Computed values

Compound & Case & Functional & Remark & Result \\
\hline
bare W(110) surface & ordered monolayer of the thiol C11H24S (R-SH → RS* + ½ H2, R = undecyl), surface density 3.54 molecules per nm², 1 in each cell & rev-vdW-DF2 & not checked against measurements & energy change per molecule on reaction of the gas with the uncoated surface (negative if energy is released) -3.34 eV; area-normalised energy of reaction between the uncoated substrate and the vapour (negative when exothermic) -11.8 eV/nm²; work function of the bare surface 5.07 eV \\
SiO$_{2}$(0001) (α-quartz, 9.7 geminal SiOH/nm²) & ordered monolayer of the aminosilane C10H17NSi (O-H* + R-SiMe2(NMe2) → O-SiMe2R* + HNMe2, R = phenyl), surface density 2.44 molecules per nm², 2 in each cell & rev-vdW-DF2 & not checked against measurements & energy change per molecule on reaction of the gas with the uncoated surface (negative if energy is released) -0.74 eV; area-normalised energy of reaction between the uncoated substrate and the vapour (negative when exothermic) -1.8 eV/nm² \\